| crystal | symmetry | theory | mean atomic volume [Å3/atom] |
|---|---|---|---|
| orthorhombic Al₅P₄As | Imm2 | PBEsol | 20.9 |